crystal  space group  theory  remark  net magnetization [μ_B/atom]
tetragonal Al₂YbO₄Cl  P4/mmm  r²SCAN  -  0.00
orthorhombic SnFeLiO₄  Cmc2₁  r²SCAN+U  -  0.00
akatoreite (Mn₉Al₂Si₈O₃₂H₈)  -  r²SCAN+U+rVV10  the magnetic order is undecided  0.08
orthorhombic CuTlO₂  Cmcm  r²SCAN  -  0.00
rhombohedral HgBaO₂  R3̄m  r²SCAN  -  0.00
monoclinic BeB₂O₄  Pc  r²SCAN  -  0.00
BaBOF3  P41212  r²SCAN  -  0.00
rhombohedral RhCa₃O₆  R3̄c  r²SCAN  -  0.00
AgAlO2  Pna21  r²SCAN  -  0.00
CoBe  Pm-3m  PBE  -  0.18
Li2CrO3  Fdd2  r²SCAN+U  -  0.33
tetragonal V₄O₅  I4/m  r²SCAN  -  0.00
rhombohedral ZrBaB₂S₆  R3̄  r²SCAN+rVV10  -  0.00
monoclinic WTl₂O₂F₄  C2  r²SCAN+rVV10  -  0.00
rhombohedral TaBiRa₂O₆  R3̄  HSE06  -  0.00
rhombohedral CrMnLiCl₆  R3  r²SCAN  -  0.22